Computed values

Calculations on a carbon dopant on a nitrogen site in CsN₂H₅ (Pnma, orthorhombic) (equilibrated with the material's decomposition phases, lattice site 4c (0.49, 0.25, 0.74)) with r2SCAN with HSE06 band edges yield a formation energy with Fermi level in mid gap of 2.27 eV.

Calculations on a nitrogen antisite on the gallium site in zinc blende GaN (F-43m, cubic) (at the defect's most favorable μ limit) with r2SCAN with HSE06 band edges yield a formation energy with Fermi level in mid gap of 8.94 eV.

With r2SCAN with HSE06 band edges, we obtain for a hydrogen interstitial defect in orthorhombic AlYO₃ (at the defect's most favorable μ limit) a formation energy with Fermi level in mid gap of 2.49 eV.

With r2SCAN with HSE06 band edges, we obtain for an oxygen self-interstitial in NbGaO₄ (C2/m, monoclinic) (at the defect's most favorable μ limit) a formation energy with Fermi level in mid gap of 2.47 eV.

With r2SCAN with HSE06 band edges, we obtain for Si on B's site in Tm3B5O12 (Pmna) (site 4h at 0 0.46 0.85, in the growth that favours it most) a formation energy with Fermi level in mid gap of 0.13 eV.

Calculations on the tellurium vacancy in Ga₂InTe₃ (C2/m, monoclinic) (Wyckoff position 4i (0.47, 0, 0.68), at the chemical potential limit that most favours the defect) with r2SCAN+rVV10 with HSE06 band edges yield a formation energy with Fermi level in mid gap of 1.28 eV.

With r2SCAN+rVV10 with HSE06 band edges, we obtain for a carbon dopant on an oxygen site in Cs₂O₂ (Immm, orthorhombic) (at the defect's most favorable μ limit) a formation energy with Fermi level in mid gap of 4.33 eV.

With r2SCAN with HSE06 band edges, we obtain for the sulfur vacancy in Dy₂OS₂ (Pnma, orthorhombic) (Wyckoff 4c, x = 0.4, y = 0.25, z = 0.01, in the chemical potential limit that most favors the defect) (remark: further charges may be stable) a formation energy with Fermi level in mid gap of 0.59 eV.

Calculations on La vacancy in SrLaAsSe (R3m) (in the growth that favours it most) with r2SCAN+rVV10 with HSE06 band edges yield a formation energy with Fermi level in mid gap of 3.20 eV.

Calculations on a strontium dopant on a silver site in SnCdCuAgSe₄ (I-4, tetragonal) (at the defect's most favorable μ limit) with r2SCAN+rVV10 with HSE06 band edges yield a formation energy with Fermi level in mid gap of 1.45 eV.

With r2SCAN with HSE06 band edges, we obtain for a magnesium dopant on a scandium site in Mo₃Sc₂O₁₂ (Pbcn, orthorhombic) (at the defect's most favorable μ limit) a formation energy with Fermi level in mid gap of 0.68 eV.

With r2SCAN with HSE06 band edges, we obtain for a europium dopant on a silver site in Ag₂BaO₂ (I4₁/amd, tetragonal) (μi fixed by the host's decomposition phases) (remark: further charges may be stable) a formation energy with Fermi level in mid gap of 3.20 eV.

Calculations on interstitial P in zinc-blende BP (F-43m) (in the growth that favours it most) with r2SCAN with HSE06 band edges yield a formation energy with Fermi level in mid gap of 7.77 eV.

With r2SCAN+rVV10 with HSE06 band edges, we obtain for the gallium vacancy in GaAgP₂Se₆ (P-31c, trigonal) (at the defect's most favorable μ limit) (remark: further charges may be stable) a formation energy with Fermi level in mid gap of 0.85 eV.

With r2SCAN+rVV10 with HSE06 band edges, we obtain for Ga on Cu's site in CuGaTeSe (Cc) (in the growth that favours it most) (remark: further charges may be stable) a formation energy with Fermi level in mid gap of 1.38 eV.

With r2SCAN+rVV10 with HSE06 band edges, we obtain for an indium dopant on a tin site in SnPO₃F (P2₁/c, monoclinic) (at the defect's most favorable μ limit) a formation energy with Fermi level in mid gap of 0.96 eV.

With r2SCAN with HSE06 band edges, we obtain for Cl on S's site in BiIrS (P213) (in the growth that favours it most) (remark: further charges may be stable) a formation energy with Fermi level in mid gap of 1.39 eV.

With r2SCAN with HSE06 band edges, we obtain for a nitrogen self-interstitial in WN₂ (Fd-3m, cubic) (μi fixed by the host's decomposition phases) (remark: further charges may be stable) a formation energy with Fermi level in mid gap of 1.64 eV.

Calculations on an antimony dopant on a tellurium site in Te₂O₃F₂ (P-1, triclinic) (Wyckoff position 2i (0.36, 0.03, 0.76), at the chemical potential limit that most favours the defect) with r2SCAN+rVV10 with HSE06 band edges (remark: further charges may be stable) yield a formation energy with Fermi level in mid gap of 0.46 eV.

With r2SCAN with HSE06 band edges, we obtain for the phosphorus vacancy in α-CdP₂ (4a (0.01, 0.73, 0.15), allowed μi giving the lowest defect ΔHf) a formation energy with Fermi level in mid gap of 1.98 eV.

Calculations on the selenium vacancy in MoWSeS₃ (P3m1, trigonal) (1a (0, 0, 0.81), allowed μi giving the lowest defect ΔHf) with r2SCAN+rVV10 with HSE06 band edges yield a formation energy with Fermi level in mid gap of 1.48 eV.

With r2SCAN with HSE06 band edges, we obtain for Ho on Sc's site in rock-salt ScN (Fm-3m) (in the growth that favours it most) a formation energy with Fermi level in mid gap of 0.53 eV.

With r2SCAN with HSE06 band edges, we obtain for S on F's site in KAsF6 (R-3m) (in the growth that favours it most) (remark: further charges may be stable) a formation energy with Fermi level in mid gap of 2.21 eV.

With r2SCAN with HSE06 band edges, we obtain for an aluminum dopant on a germanium site in CdCu₂GeSeS₃ (Cm, monoclinic) (at the defect's most favorable μ limit) a formation energy with Fermi level in mid gap of 0.53 eV.

With r2SCAN with HSE06 band edges, we obtain for Mg vacancy in double perovskite Ba2MgWO6 (Fm-3m) (in the growth that favours it most) a formation energy with Fermi level in mid gap of 1.01 eV.

Calculations on a cobalt self-interstitial in orthorhombic CoYO₃ (μi fixed by the host's decomposition phases) with r2SCAN with HSE06 band edges (remark: further charges may be stable) yield a formation energy with Fermi level in mid gap of 4.22 eV.

With r2SCAN with HSE06 band edges, we obtain for a nitrogen antisite on the zinc site in ZnSr₂N₂ (I4/mmm, tetragonal) (at the defect's most favorable μ limit) (remark: further charges may be stable) a formation energy with Fermi level in mid gap of 1.69 eV.

With r2SCAN with HSE06 band edges, we obtain for a fluorine dopant on an oxygen site in SrBa₂TeO₆ (R-3, rhombohedral) (at the defect's most favorable μ limit) a formation energy with Fermi level in mid gap of 0.89 eV.

Calculations on a fluorine dopant on an oxygen site in V₂SnSrO₈ (C2/c, monoclinic) (Wyckoff site 8f, x = 0.04, y = 0.28, z = 0.09, optimal growth conditions for forming this defect) with r2SCAN with HSE06 band edges yield a formation energy with Fermi level in mid gap of 0.30 eV.

With r2SCAN with HSE06 band edges, we obtain for N on Se's site in Be2TeSe (I-42d) (in the growth that favours it most) a formation energy with Fermi level in mid gap of 1.23 eV.

With r2SCAN+rVV10 with HSE06 band edges, we obtain for a carbon dopant on an arsenic site in Al₄Sb₃As (P-43m, cubic) (at the defect's most favorable μ limit) a formation energy with Fermi level in mid gap of 1.40 eV.

Calculations on a fluorine antisite on the oxygen site in PtOF₂ (Pca2₁, orthorhombic) (μi fixed by the host's decomposition phases) with r2SCAN+rVV10 with HSE06 band edges yield a formation energy with Fermi level in mid gap of 1.10 eV.